1. CuIn4 (space group Ccce), (110) surface, 10.9 Å film: PET-MAD-S 1.6 (machine-learned potential) surface formation energy 0.61 J/m^2
2. W$_{2}$Mo$_{2}$S$_{3}$Se$_{5}$ (space group #156), neutral antisite Mo on the W sublattice (MoW) (site 1 of 2), 36-site supercell, all Δμ = 0 relative to the elemental phases: rVV10 formation energy -0.33 eV
3. Sn$_{4}$S$_{7}$Se (space group #8), two-dimensional (2D) nanosheet, 2-layer slab: HSE06@PBE calculated VBM–CBM gap 1.84 eV
4. (10$\bar{1}$0)-oriented wurtzite silicon carbide surface, 5.3 Å slab, dangling bonds saturated with H: RPBE (remark: doubtful: it includes the strain energy of another functional's geometry) surface energy referenced to the bulk and molecular H$_{2}$ -0.027 J/m^2
5. (100)-oriented hafnium oxide surface (space group #137), slab thickness = 5.4 Å: revPBE EA 1.90 eV [measured: HfO2 (phase not stated): electron affinity = 2.5 eV]
6. Lu (space group P63/mmc), (11-20) surface, 7.0 Å film: PBE average nearest-neighbor distance ⟨d$_{NN}$⟩ 3.319 angstrom, geometric slab thickness excluding atomic radii 5.118 angstrom, separation of the closest pair of atoms 3.287 angstrom
7. cubic SrTiO3 (space group Pm-3m): HSE06 calculated VBM–CBM gap 3.20 eV [measured: band gap = 3.2 eV (bulk)]
8. Al$_{6}$TeS$_{2}$Se$_{3}$, two-dimensional (2D) nanosheet: HSE06+D3(BJ) calculated VBM–CBM gap 2.75 eV
9. (001)-oriented FeMoSi$_{2}$ surface (space group #4), slab thickness = 14.0 Å: PBE (remark: doubtful) WF 3.60 eV
10. (110)-oriented CsK$_{3}$ surface (space group #123), slab thickness = 15.1 Å: PET-MAD-S 1.6 (machine-learned potential) surface formation energy 0.08 J/m^2
11. MnCo6Pt (space group P4/mmm), Zn substituting for Co (next to 8 Co and 4 Mn), 16.7% Zn: PBEsol (remark: doubtful) lattice parameter along the a axis 3.610 angstrom, lattice parameter c 7.074 angstrom, avg. dopant–NN distance (12 neighbors) 2.535 angstrom, volume change per atom 5.423 %
12. alpha-quartz SiO2 (space group P3121), N substituting for O, 1 in 18: PBE lattice parameter along the a axis 5.040 angstrom, lattice parameter c 5.519 angstrom, avg. dopant–NN distance (2 neighbors) 1.707 angstrom, volume change per atom 1.046 %